Simulation summary

formula & space group & system & method & remark & result \\
\hline
SiH$_{3}$SiHSiH$_{3}$–H bond-breaking step Si$_{3}$H$_{8}$* → SiH$_{3}$SiHSiH$_{3}$* + H* on Si-terminated TaSi$_{2}$(10-12) with 7.9 CH$_{3}$O nm⁻² preadsorbed & - & lateral cell area: 1.53 nm² & harmonic transition-state theory on optB88-vdW//rev-vdW-DF2 & the same calculation in rev-vdW-DF2 missed its lab check on clean surfaces' barriers; the surface itself rearranges; the layer rearranges into a lower form than its reference; an adsorbed state may be short-lived; it may split as it lands; the layer has a lower arrangement that the search missed; counts from the reactant's rearranged layer; the top may be too high, as its layer is in a higher form than the reactant's; the search may have missed a lower arrangement of the layer; may include a further rebuilding of the surface; getting through the layer probably has a higher barrier; only an estimate, as no saddle converged; further bonds break past the saddle & log₁₀ of the forward rate constant k$_{f}$ (s⁻¹) at 200 °C -8.1; log₁₀ of the forward rate constant k$_{f}$ (s⁻¹) at 300 °C -5.0; log₁₀ of the forward rate constant k$_{f}$ (s⁻¹) at 400 °C -2.7 \\
amorphous Ga-Zn oxide (Ga:Zn = 5:1) & - & O atom (neighbours Ga at 1.83 Å (which has 4 O), Ga at 1.87 Å (4 O), Ga at 1.99 Å (5 O)), defect-free, quenched sample 4, 1 eV broadening, energy scale calibrated to ZnO's measured peak & r2SCAN with half a core hole & such values missed their lab check; a learned potential made the glass & photon energy at which the O K-edge absorption cross section first reaches 0.25 Mb 532.65 eV; O K-edge XAS intensity-weighted average energy (IWAE, 528–548 eV) 539.40 eV; O K-edge XAS peak position (1st of 3 peaks) 535.7 eV; E$_{peak}$ (O K-edge XAS, 2nd of 3 peaks) 540.6 eV; O K-edge absorption peak energy (3rd of 3 peaks) 544.5 eV \\
complexation of aqueous [ReO$_{3}$(OH)(H$_{2}$O)] by C$_{4}$H$_{6}$O$_{6}$ to form [ReO$_{3}$(C$_{4}$H$_{5}$O$_{6}$)(H$_{2}$O)] with loss of H$_{2}$O & - & ligand, in any protonation state: L-tartrate & DLPNO-CCSD(T)/CBS//B3LYP-D4 plus ωB97M-V/SMD solvation with no outer waters & not checked against measurements, and ωB97M-V/SMD's mean absolute error on binding constants is 9.3 log units & log_10 K (25 °C) -1.1 \\
H$_{2}$O* dissociation to OH* + H* on (CH$_{3}$)$_{3}$CN/Mo(110) with 2.9 (CH$_{3}$)$_{3}$CN species/nm² & - & lateral cell area: 1.75 nm² & RPBE//rev-vdW-DF2 & any barrier to entering the layer is left out & transition-state energy referenced to the vapour-phase reactant 0.49 eV \\
Ge dangling bond with two Ge back bonds and one O back bond near the Ge(001)/GeO$_{2}$ interface after Cl addition & - & distance from interface 1 into the Ge: 0.8 Å & DFT (r2SCAN) & one site in one model; the site was built around H, so may be tight; a lower structure may be missing; not checked against measurements & passivation reaction energy referenced to molecular Cl$_{2}$ (E$_{F}$ at Ge mid-gap, negative = exothermic) -1.46 eV; HCl passivation energy E$_{pass}$ with 1/2 H$_{2}$ evolved (E$_{F}$ = E$_{v}$ + E$_{g}$/2 of Ge, exothermic if negative) -0.49 eV \\
cubic zirconium carbide & Fm-3m & Mo solute, element-rich limits at μ$_{i}$ = μ$_{i}$(pure element) or where a vacancy formation energy reaches zero, other compounds neglected & RPBE on r2SCAN geometries & the same calculation in r2SCAN missed its lab check; this route is in doubt & Q (V_Zr mechanism, equilibrium, Zr-rich, from the most stable site) 11.10 eV; Q (V_Zr mechanism, equilibrium, C-rich, from the most stable site) 10.22 eV \\
HfO$_{2}$ in the tetragonal P42/nmc phase with 6.25% calcium and 12.5% niobium substitution on the cation sublattice & - & zero pressure, one Hf$_{26}$Nb$_{4}$Ca$_{2}$O$_{64}$ SQS & DFT (LDA) & not checked against measurements; the tetragonal cell is distorted, and is tetragonal only on average & calculated energy gap (counting any defect levels) 2.94 eV \\
aqueous conversion of [Sr(C2H7O7P2)(H2O)7]⁺ (capped square antiprismatic, singlet, ligand bound by 2 phosphoryl O, protonated at alcohol O and phosphoryl O ×3) to [Sr(C2H7O7P2)(H2O)6]⁺ (dodecahedral, singlet, ligand bound by 1 alcohol OH and 1 phosphoryl O, protonated at coordinated alcohol O and phosphoryl O ×3) & - & balanced by liquid water; ligand, in any protonation state: 1-hydroxyethane-1,1-diphosphonate & r2SCAN-D4/SMD//B3LYP-D4 with no outer waters & not checked against measurements & standard-state Gibbs free energy change (25 °C) -13.8 kJ/mol \\
scandium-doped HfO$_{2}$ in the polar Pca2_1 phase, Sc on 6.25% of cation sites with compensating V_O on 1.56% of O sites & - & Hf$_{30}$Sc$_{2}$O$_{63}$ SQS (one configuration), (001) film strained biaxially by -1%, collective polarization reversal, o-t-o path & DFT (PBEsol) & the same calculation in r2SCAN+rVV10 missed its lab check; real films switch at far lower fields & intrinsic coercive field from the maximum slope of the switching path, forward 15.1 MV/cm; homogeneous-switching coercive field from the path's steepest slope, backward 14.2 MV/cm \\
monoclinic HfO2 & P21/c & Al on Hf's site next to Ta on Hf's site, charge +1, spin 1/2, about C1 symmetry, nucleus: O with 1 Al at 2.08 Å and 2 Hf at 2.28 to 2.31 Å, with the most spin & r2SCAN on HSE06 geometries & a lower, rearranged state exists & electric quadrupole interaction constant eQV_zz/h of O-17 -12.4 MHz; ∫(ρ↑ − ρ↓) dV over the atom's Voronoi cell 0.774 electrons \\
monoclinic gallium(III) oxide & - & Ni$_{Ga}$, charge +1, on the Ga site with 6 O at 1.94 to 2.07 Å, atom: O with 2 Ga at 1.88 to 1.99 Å and 1 Ni at 1.89 Å, 1.9 Å from the defect & HSE06 ΔSCF on r2SCAN geometries & such values missed their lab check & oxygen 1s core-electron binding energy minus its value at the same site in the defect-free lattice 0.53 eV; O 1s XPS chemical shift vs. the mean of all oxygen sites in the defect-free crystal 0.30 eV \\
H$_{3}$PO$_{4}$-assisted Ge-Si hydrolysis step in aqueous etching of SiGe (modeled by the GeH(OH)$_{2}$-SiH$_{3}$ cluster) & - & microsolvated by 3 additional H2O, c(etchant) = 1 mol/L, direct path without an adduct & ωB97M-V/SMD//B3LYP-D4 & this method missed its lab check; the change with temperature is unreliable; ωB97M-V's barriers for Ge and SiGe are far above those from measured etch rates & largest free energy barrier at 80 °C measured from the reactants or any preceding minimum 177.7 kJ/mol; log10(k$_{Eyring}$/s⁻¹) per bond at 80 °C with 1 mol/L etchant -13.4; largest free energy barrier at 160 °C measured from the reactants or any preceding minimum 195.2 kJ/mol; log10(k$_{Eyring}$/s⁻¹) per bond at 160 °C with 1 mol/L etchant -10.6 \\
orthorhombic silicon carbodiimide nitride & Aea2 & Co$_{C}$ & DFT (r2SCAN) & - & shortest Co–N bond length, q = 0 1.67 angstrom; Co displacement from the ideal lattice site, charge state 0 1.07 angstrom; shortest Co–N bond length, q = -2 1.70 angstrom; Co displacement from the ideal lattice site, charge state -2 0.59 angstrom; shortest Co–N bond length, q = -3 1.72 angstrom; Co displacement from the ideal lattice site, charge state -3 1.19 angstrom \\
amorphous multicomponent oxide with In, Ga and Zn cations in a mole ratio of 2:3:1 & - & O atom (bonded to 2 In and 2 Ga; 3.01 Å from the defect) at interstitial H (charge -1; as a hydroxyl; nearest metals Ga at 2.4 Å, Ga at 2.5 Å, In at 2.6 Å, Ga at 2.7 Å and In at 2.9 Å) & DFT (r2SCAN) & such values missed their lab check; a learned potential made the glass; it may ionize in a larger cell; metals trap two of the electrons, and in HSE06 such forms are almost never as stable as charge +1 & nuclear quadrupole coupling constant C_Q of ¹⁷O 3.28 MHz; EFG asymmetry parameter η 0.45 \\
bare W(110) & - & N atom (in C2H6N; bonded to 2 C, and to 2 W of the surface; one of 2 alike) of the adsorbed product of the step Ti(NMe2)3* → Ti(NMe2)2* + NMe2* (earlier: Ti(NMe2)4 dissociates at its bond to NMe2), coverage 0.88 per nm² & r2SCAN ΔSCF on r2SCAN+rVV10 geometries & not checked against measurements; the product may have lower forms & N 1s binding energy shift with respect to N bound to 2 C and one Ti in gas-phase TDMAT (work function of the adsorbate-free surface added) 0.64 eV; initial-state part of the N 1s shift (relative to N bonded to 2 C and Ti in gaseous Ti(NMe2)4, after adding the adsorbate-free surface's work function) 2.80 eV; final-state (screening) part of the N 1s shift (relative to N bonded to 2 C and Ti in gaseous Ti(NMe2)4, after adding the adsorbate-free surface's work function) -2.16 eV \\
junction of amorphous HfO$_{2}$ and amorphous SiO$_{2}$ between TiN(001) slabs with its oxygen content raised by 1.7 atoms per square nanometer & - & O atom (bonded to 2 Si at 1.61 to 1.65 Å with an angle of 144°; 2.7 Å from the defect's centre; 4.7 Å into the amorphous SiO2 from the electrode's outer plane) at N on O's site (2.1 Å into the amorphous SiO2 from the electrode's outer plane) in a stack & LAK ΔSCF on r2SCAN geometries & atoms' shifts narrowly missed their lab check; one small model of the interface; the stack has a lower, rebuilt form; the shift's zero is unsure by a few tenths of an eV; includes this model's interface dipole & O 1s core-level shift relative to the mean binding energy 3 to 5.5 Å from the metal in defect-free amorphous HfO$_{2}$ 0.82 eV \\
tetragonal P42/nmc Hf$_{0.5}$Zr$_{0.5}$O$_{2}$ with Ce substituting 12.5% of the cations & - & epitaxial constraint: polar phase (111), biaxial strain +2%, orientation of lowest energy for this phase, 1 SQS, Hf$_{14}$Zr$_{14}$Ce$_{4}$O$_{64}$ & DFT (PBEsol) & the same calculation in r2SCAN+rVV10 missed its lab check; the tetragonal cell is distorted, and is tetragonal only on average & total energy difference with respect to the Pca2_1 ferroelectric film 5.4 meV per formula unit \\
clean AlN(10-10) & - & surface Al atom (bonded to 3 N, and to C of the adsorbate; level with the adsorbate-free surface's top heavy atom) beside intact adsorbed hexafluorobutadiene, adsorbed at a surface density of 1.08 × 10¹⁴ per cm² & r2SCAN ΔSCF on r2SCAN+rVV10 geometries & its lab check passed, but had no case like this; at best metastable, as a reacted form is lower & ΔBE(Al 2p3/2) vs. the substrate peak 0.75 eV; ΔBE_initial(Al 2p3/2) vs. substrate peak 0.70 eV; relaxation contribution to the Al 2p3/2 chemical shift with respect to the substrate peak 0.05 eV \\
In (isolated adatom) on ZrO$_{2}$ (monoclinic, bare (-111) face) & - & - & r2SCAN+rVV10 & - & d$_{min}$(adatom–O) at the saddle point of the lowest-energy hopping path 2.43 angstrom; height above the topmost atom of the clean surface at the saddle point of the lowest-barrier hop 1.39 angstrom; Bader charge at the transition state for the most favourable hop 0.26 e; unsigned Hirshfeld spin moment of the adatom in the transition state for the easiest hop 0.48 μ_B \\
the reaction Sc(Me-amd)Cp2* → Sc(CH3NC(CH3)NCH2)Cp2* + H* on Sc/Si-terminated ScSi(010) (axes c < a < b) & - & Me-amd: N,N'-dimethylacetamidinate & r2SCAN+rVV10//rev-vdW-DF2 & this method puts whole depositions too far uphill; an adsorbate's ring lies on the surface, and has nearly left its metal & surface reaction energy ΔE, each adsorbate in its own cell 0.09 eV \\
an O vacancy with added H near the interface of amorphous Al2O3 on amorphous SiO2 & - & 1.2 Å into the amorphous Al2O3 from interface 2 & TASK & one site in one model; the passivant doesn't stay bonded at the defect; includes a wider rearrangement of the stack; an unsure charge correction; the same calculation in HSE06 missed its lab check & (+3/+1) charge transition level above the VBM of amorphous Al$_{2}$O$_{3}$ 1.57 eV \\
a-InGaO (In:Ga = 1:1) & - & O atom (bonded to 2 In and 1 Ga at 1.86 to 2.16 Å), undefected host, quenched structure no. 6 & LAK on r2SCAN geometries & such values missed their lab check; a learned potential made the glass & nuclear quadrupole coupling constant C_Q of ¹⁷O -2.88 MHz \\
F_i defect in amorphous In-Ga-Zn oxide, cation ratio In:Ga:Zn = 1:4:1 & - & site where it relaxes to a fluoride ion in the -1 charge state, F coordinated to two Ga (1.94, 2.19 Å) and one In (2.22 Å), Fermi level at the CBM, referenced to ½F$_{2}$ & HISS & a learned potential made the glass; not checked against measurements; one site in one model; includes a lasting rearrangement of the glass & E^f (q = -1) -3.82 eV \\
rutile (titanium dioxide) & - & Ni$_{Ti}$, charge +1, spin 1/2, about C1 symmetry, nucleus: O with 3 Ti at 1.89 to 2.05 Å, 2.78 Å from the atom with the most spin, mean of 2 alike & hybrid DFT (HSE06) & this charge is never the stable one; the ground state is unsure & integrated p spin density inside the atomic PAW sphere 0.019 electrons \\
•Ge≡Ge3 defect near the Al$_{2}$O$_{3}$/Ge(001) interface & - & 0.6 Å into the Ge from interface 2, the lower (001) face of Ge against Al2O3, total charge 0, reaction: among the atoms of Ge• + HCl, a step that breaks O-Al, Al-Cl, O-H and Al-Cl and forms Ge-Cl, Ge-H and Al-O & hybrid DFT (HSE06) & one path at one site in one model; not checked against measurements & initial-state energy, E$_{IS}$, with the lone neutral dangling bond and HCl in the gas phase as the energy zero -1.07 eV; FS energy referenced to the separated reactants, neutral dangling bond and gas-phase HCl 1.03 eV \\
amorphous multicomponent oxide with In, Ga and Zn cations in a mole ratio of 5:1:3 & - & O atom (bonded to 3 In; 3.22 Å from the defect) at an O vacancy holding one H (charge +1; as H on metal; the missing O was bonded to 2 In and 2 Zn; nearest metals In at 1.9 Å, Zn at 2.0 Å, Zn at 2.4 Å, In at 2.6 Å and Ga at 3.5 Å) & DFT (r2SCAN) & not checked against measurements; a learned potential made the glass; without the cell's charged background, about 0.2 eV higher per unit of positive charge; with the core hole its sign may differ & initial-state O 1s core-level binding energy shift relative to the O average in the defect-free film -0.37 eV; change in the atom's initial-state O 1s binding energy on introducing the defect 0.16 eV \\
amorphous In-Ga-Zn oxide (In:Ga:Zn = 2:1:1) & - & O atom (bonded to 3 In and 1 Zn at 1.95 to 2.22 Å), defect-free, quenched sample 8 & LAK on r2SCAN geometries & such values missed their lab check; a learned potential made the glass & nuclear quadrupole coupling constant C_Q of ¹⁷O -2.95 MHz \\
cubic carbon & Fd-3m & Mg$_{C}$–H$_{i}$ pair, lowest-energy structure taken separately for each charge & DD-r2SCAN & - & trap level E$_{t}$ − E$_{v}$ (0/-) 2.19 eV; pressure coefficient of the (0/-1) transition level relative to the valence band maximum 1 meV/GPa; pressure coefficient of the energy separation from the (0/-1) level up to the CBM 4 meV/GPa \\
low-density a-InGaZnO$_{4}$ (ρ = 5.53 g/cm³) & - & O atom (bonded to 1 In, 1 Ga and 2 Zn; 2.74 Å from the defect) at two interstitial H from a split H2 (charge 0; as one H on metal and a hydroxyl; the metals nearest to either H are Zn at 1.6 Å, Ga at 2.4 Å, Zn at 2.5 Å, Ga at 2.6 Å and Zn at 2.7 Å) & DFT (r2SCAN) & such values missed their lab check; a learned potential made the glass & nuclear quadrupole coupling constant C_Q of ¹⁷O -3.21 MHz; EFG asymmetry parameter η 0.59 \\
otherwise H-terminated Ge(001)-(2×1) & - & reaction PCl3(g) → PCl2* + Cl* (dissociative adsorption) at the two atoms of one dimer (bare Ge and bare Ge), lateral cell area of 2.56 nm² & r2SCAN+rVV10 & - & zero-point energy correction to the activation energy from the adsorbed state -0.03 eV; change in the transition-state energy on including ZPE, versus separated reactants 0.00 eV; ZPE(adsorbed state before reaction) − ZPE(separated reactants) 0.03 eV; zero-point correction to ΔE$_{rxn}$, from the separated reactants to the product 0.03 eV \\
amorphous Ga-Zn oxide (Ga:Zn = 2:1) & - & O atom (neighbours Ga at 1.81 Å (which has 4 O), Ga at 1.87 Å (4 O), Zn at 2.05 Å (5 O); 3.09 Å from the defect) at an O vacancy holding one H (charge +1; as H on metal; the missing O was bonded to 3 Ga; nearest metals Ga at 1.7 Å, Ga at 2.1 Å, Ga at 3.0 Å, Ga at 3.0 Å and Zn at 3.1 Å) & HSE06 ΔSCF on r2SCAN geometries & not checked against measurements; a learned potential made the glass; without the cell's charged background, about 0.2 eV higher per unit of positive charge & O 1s core-level shift (CLS) from the mean O binding energy in the pristine film 0.77 eV \\
solid Fe(C11H16O2)(CO)3 (C11H16O2 has SMILES CC(C)(C)C(=O)OC1=CC=CCC1) & - & P21/c phase, molecular solid, 4 formula units in each primitive cell & rev-vdW-DF2 & - & mean r(Fe–C) 1.950 angstrom; shortest O···H contact between neighbouring molecules 2.38 angstrom; shortest intermolecular H···H distance 2.12 angstrom; shortest C···H contact between neighbouring molecules 2.83 angstrom; shortest Fe···C contact between neighbouring molecules 4.31 angstrom \\